First-principles data

crystal  space group  case  method  remark  result
SrCaAuN  Cmcm  (001) surface, 9.8 Å film  HSE  doubtful: it includes the strain energy of another functional's geometry  surface energy 0.54 J/m^2
N5Ta4  -  (100) slab, about 14 Å thick  HSE  -  calculated energy gap 0.00 eV
As3Ga2In2Sb  Fmm2, no. 42  germanium-for-antimony substitution (GeSb), 1 in 4  HSE  doubtful: it includes the strain energy of another functional's geometry  substitution energy 1.14 eV
ordered Si0.5Ge0.125Sn0.375  P3m1, no. 156  -  HSE  -  DOS within ~0.4 eV of EF 0.015 states/eV per atom
Cu2Mg4Y  R-3m, no. 166  neutral yttrium antisite on the magnesium site (YMg) (4-fold site), 28-atom cell, from the pure elements  LDA  doubtful: it includes the strain energy of another functional's geometry  energy of formation 0.42 eV
Co3FeGa4  P4/mmm, no. 123  -  GGA-PBEsol  -  DOS within ~0.4 eV of EF 0.691 states/eV per atom; near-EF spin polarization -7.87 %; largest local spin magnetic moment μ_spin 0.199 μB
YGa4  Imma  (100) surface, 8.8 Å film  r²SCAN  -  E_vac − EF 4.01 eV
IrSbTe  P213, no. 198  silicon-for-antimony substitution (SiSb), 1 in 8  WC  -  calculated max. energy gap near EF 0.594 eV; calculated HOMO-LUMO gap 0.000 eV
V3Mn4Si  R-3m  W substituting for V (8-fold site), 1 in 12  AM05  doubtful: it includes the strain energy of another functional's geometry  substitution energy 0.59 eV
TaNi4Ga  C2/m  (100) surface, 4.2 Å film  HSE  -  DOS within ~0.2 eV of EF 0.355 states/eV per atom
Ta5Ru  -  (010) film, about 14 Å thick ({110} on the underlying cubic axes), with Nb for the outermost Ta  AM05  -  E_vac − EF 4.11 eV
AsLa4Te3  R-3m, no. 166  neutral lanthanum vacancy (VLa) (next to 3 As and 3 Te), 32-atom cell, from the pure elements  r2SCAN+SOC  doubtful: it includes the strain energy of another functional's geometry  energy of formation 3.10 eV